First-principles data

1. CdBi<sub>2</sub>S<sub>4</sub> (C2/m): PBE heat of formation -0.43 eV/atom
2. A15 AlMo<sub>3</sub> (Pm-3n): optB86b-vdW heat of formation -0.23 eV/atom
3. NiLa (Cmcm): optB88-vdW heat of formation -0.40 eV/atom [lab value: formation enthalpy -49.6 kJ/mol (298 K, high temperature calorimetry)]
4. CdCs<sub>2</sub>Ge<sub>3</sub>S<sub>8</sub> (P2<sub>1</sub>2<sub>1</sub>2<sub>1</sub>): r2SCAN heat of formation -0.83 eV/atom
5. OsSe<sub>2</sub> (Pa-3): HSE06 heat of formation -0.35 eV/atom [lab value: formation enthalpy -120.1 kJ/mol (298.15 K)]
6. spinel CdFe2O4 (Fd-3m): vdW-DF-cx heat of formation -1.22 eV/atom [lab value: formation enthalpy -1069.8 kJ/mol]
7. brown phase BaNd$_{2}$CuO$_{5}$: r²SCAN0 heat of formation -2.94 eV/atom
8. GdAgGe (P-62m): LAK heat of formation -0.54 eV/atom